Computed values

EuPd2As2 (space group P4/mmm) was studied in DFT (PBE) (remark: without LO-TO splitting), where its ω_max(Γ) equals 205 cm⁻¹.